intermetallic MoIr7 (Fm-3m) was studied in PBEsol (remark: without LO-TO splitting), where its highest zone-center phonon frequency equals 195 cm⁻¹.